First-principles data

rev-vdW-DF2//r2SCAN+rVV10 gives the reaction OH(surface) + HCl(g) → Cl(surface) + H2O(g) on Ge(100)-(2×1), with one OH and one H on each dimer, and every OH on the same side of the row, after replacing 0.8 OH per nm² by Cl (1.28 nm² cell) (remark: r2SCAN+rVV10 missed its lab check on metals) an average reaction energy from zero to this coverage of -0.62 eV. r2SCAN+rVV10 gives the reaction O(g) → O(surface) on O/4H-SiC(11-20) at 3.7 O per nm², starting from the bare surface (1.07 nm² slab cell) (remark: this method missed its lab check on metals; a lower structure may exist; a rebuilt layer, which a real surface needn't reach) an average reaction energy from zero to this coverage of -6.92 eV. RPA@PBEsol//r2SCAN+rVV10 predicts that the reaction HF(g) → HF(surface, split or whole) on α-quartz SiO2(10-10) with 7.6 vicinal silanols per nm², after adsorbing 1.5 HF per nm² (1.31 nm² slab cell) (remark: not checked against measurements) has an average reaction energy from zero to this coverage of -0.70 eV. r2SCAN+rVV10 predicts that the reaction Br(g) → Br(surface) on initially bare GaAs(110), after adsorbing 8.9 Br per nm² (1.35 nm² cell) (remark: this method missed its lab check on metals; a rebuilt layer, which a real surface needn't reach) has an average reaction energy from zero to this coverage of -2.69 eV. rev-vdW-DF2//r2SCAN+rVV10 predicts that the reaction H2O(g) → O(surface) + H2(g) on O-covered Ir(100) at a coverage of 13.6 O atoms/nm², starting from the clean surface (1.18 nm² slab cell) (remark: r2SCAN+rVV10 missed its lab check) has an average reaction energy from zero to this coverage of 0.70 eV. rev-vdW-DF2//r2SCAN+rVV10 predicts that the reaction OH(surface) + HCl(g) → Cl(surface) + H2O(g) on Si(111)–OH (one OH per topmost Si) after Cl substitution at 0.9 sites per nm² (1.15 nm² slab cell) (remark: r2SCAN+rVV10 missed its lab check on metals) has an average reaction energy from zero to this coverage of -0.21 eV. rev-vdW-DF2//r2SCAN+rVV10 predicts that the reaction 1/2 I2(g) → I(surface) on initially clean InP(110) after adsorption of 5.4 I atoms per nm² (1.47 nm² slab cell) (remark: r2SCAN+rVV10 missed its lab check on metals; a rebuilt layer, which a real surface needn't reach) has an average reaction energy from zero to this coverage of -1.27 eV and a mean differential reaction energy over the coverage step from 4.1 per nm² to this coverage of -1.05 eV. rev-vdW-DF2//r2SCAN+rVV10 predicts that the reaction HCl(g) → Cl(surface) + 1/2 H2(g) on Cl-covered Rh(111) at a coverage of 12.1 Cl atoms/nm², starting from the clean surface (0.75 nm² slab cell) (remark: r2SCAN+rVV10 missed its lab check; a rebuilt layer, which a real surface needn't reach; r2SCAN+rVV10's magnetism here may be an artefact) has an average reaction energy from zero to this coverage of -0.53 eV. rev-vdW-DF2//r2SCAN+rVV10 gives the reaction Cl(g) → Cl(surface) on initially bare Au(100), after adsorbing 5.9 Cl per nm² (1.34 nm² cell) (remark: r2SCAN+rVV10 missed its lab check) an average reaction energy from zero to this coverage of -2.65 eV. r2SCAN+rVV10 predicts that the reaction HF(g) → HF(surface, split or whole) on initially pristine α-Al2O3(0001) with HF adsorbed at 7.3 nm⁻² (1.37 nm² slab cell) (remark: not checked against measurements; a rebuilt layer, which a real surface needn't reach) has a mean differential reaction energy over the coverage step from 5.1 per nm² to this coverage of -1.99 eV. r2SCAN+rVV10 predicts that the reaction N(g) → N(surface) on initially bare Mo(211), after adsorbing 8.3 N per nm² (0.97 nm² cell) (remark: this method missed its lab check; a rebuilt layer, which a real surface needn't reach; r2SCAN+rVV10's magnetism here may be an artefact) has an average reaction energy from zero to this coverage of -6.50 eV.